Simulation summary

With HSE06+D3(BJ), we obtain for 3R-tungsten(IV) sulfide a calculated VBM–CBM gap of 1.35 eV. Measurements on it find an optical gap of 2.07 eV (3R).

Calculations on AuSbS2 (space group No. 6) with PBE0 yield a calculated VBM–CBM gap of 1.99 eV.

With HISS, we obtain for HgIn4Sb4Se (space group No. 160) (lattice fixed to that of HgIn4As4Se) a calculated VBM–CBM gap of 0.61 eV.

Calculations on MgS (magnesium monosulfide) (space group No. 194) (lattice fixed to that of MgSe) with r2SCAN0 yield a calculated VBM–CBM gap of 4.71 eV.

Calculations on Pb3SnS4 (space group No. 38) (biaxially strained by +1.6% in the (001) plane) with HSE yield a calculated VBM–CBM gap of 1.52 eV.

Calculations on TaNb2Ag6In3 (space group No. 65) with HISS yield a calculated VBM–CBM gap of 0.00 eV.

Calculations on Mg3In2O6 (space group No. 160) with HSE yield a calculated VBM–CBM gap of 2.93 eV.

With evGW0@PBEsol, we obtain for CaSc2O4 (calcium scandium oxide) (space group No. 63) a calculated VBM–CBM gap of 5.31 eV.